Simulation summary

With r2SCAN+U, scaled to measurement, we obtain for AlInMgO4 (P2/m, #10) a r2SCAN+U ²E → ⁴A₂ transition energy of Mn⁴⁺ of 1.91 eV.